Computed values

Compound	Symmetry	System	Functional	Remark	Highest zone-center phonon [cm-1]
tetragonal HfMoN	P4/nmm, no. 129	-	SG4	without LO-TO splitting	598
Al3As2Sb	I-4m2	+0.75% biaxial strain in the (110) plane	r2SCAN meta-GGA	without LO-TO splitting	373
B2 RuAl	Pm-3m, no. 221	-0.75% biaxial strain in the (110) plane	HSE06 hybrid DFT	without LO-TO splitting	333
trigonal Cd3Hg2ZnS6	P3m1, no. 156	-	PET-OMAD-S (machine-learned potential)	without LO-TO splitting	317